At the optB88-vdW on rev-vdW-DF2 geometries level, an ordered monolayer of the alcohol C18H38O (R-OH → RO* + H*, R = octadecyl, H* on a surface anion) on clean rutile TiO2(110) (grafting density 2.61 molecules/nm², 1 per simulation cell) (remark: this kind of calculation missed its lab check; sensitive to the slab's thickness; such changes were mostly too negative) shows a coating-induced vacuum level shift without band bending of -1.30 eV.
According to optB88-vdW on rev-vdW-DF2 geometries, an ordered monolayer of the alcohol C10H5F17O (R-OH → RO* + ½ H2, R = 1H,1H,2H,2H-perfluorodecyl) on clean Al(111) (grafting density 2.42 molecules/nm², 1 per simulation cell) (remark: this kind of calculation missed its lab check; such changes were mostly too negative; noisy by about 0.05 eV; a thicker slab binds a little more weakly) has an overlayer-induced change in work function ΔW of -0.49 eV.
At the r²SCAN+rVV10 on rev-vdW-DF2 geometries level, an ordered monolayer of the carboxylic acid C7HF5O2 (R-COOH → RCOO* + ½ H2, R = pentafluorophenyl) on clean Au(111) (grafting density 2.75 molecules/nm², 1 per simulation cell) (remark: this kind of calculation missed its lab check; such changes were mostly too negative; without the herringbone reconstruction) shows an overlayer-induced change in work function ΔW of 0.65 eV.
According to BEEF-vdW on rev-vdW-DF2 geometries, an ordered monolayer of the alcohol C10H5F17O (R-OH → RO* + ½ H2, R = 1H,1H,2H,2H-perfluorodecyl) on clean Rh(111) (grafting density 3.22 molecules/nm², 2 per simulation cell) (remark: this kind of calculation missed its lab check; such changes were mostly too negative) has an overlayer-induced change in work function ΔW of 0.07 eV.
At the optB88-vdW on rev-vdW-DF2 geometries level, an ordered monolayer of the carboxylic acid C7H6O2 (R-COOH → RCOO* + ½ H2, R = phenyl) on bare WC(0001), ending in W (3.42 molecules per nm², 1 per cell) (remark: this kind of calculation missed its lab check; such changes were mostly too negative; noisy by about 0.05 eV) shows an overlayer-induced change in work function ΔW of -1.63 eV.
According to optB88-vdW on rev-vdW-DF2 geometries, an ordered monolayer of the carboxylic acid C19H38O2 (R-COOH → RCOO* + ½ H2, R = octadecyl) on bare CoSi2(111), ending in a Si-Co-Si trilayer (grafting density 4.1 molecules/nm², 2 per simulation cell) (remark: this kind of calculation missed its lab check; such changes were mostly too negative; noisy by about 0.05 eV) has an overlayer-induced change in work function ΔW of -2.46 eV.
According to r²SCAN+rVV10 on rev-vdW-DF2 geometries, an ordered monolayer of the sulfonic acid C4H10O3S (R-SO3H → RSO3* + ½ H2, R = butyl) on clean Pt(111) (grafting density 3.75 molecules/nm², 1 per simulation cell) (remark: this kind of calculation missed its lab check; such changes were mostly too negative) has an overlayer-induced change in work function ΔW of -0.18 eV.
At the rev-vdW-DF2 level, an ordered monolayer of the alcohol C8H18O (R-OH → RO* + H*, R = octyl, H* on a surface anion) on bare rutile SnO2(110) (4.66 molecules per nm², 2 per cell) (remark: this kind of calculation missed its lab check; sensitive to the slab's thickness; such changes were mostly too negative; protons moved, so the layer isn't quite the equation's product) shows a coating-induced vacuum level shift without band bending of -2.01 eV.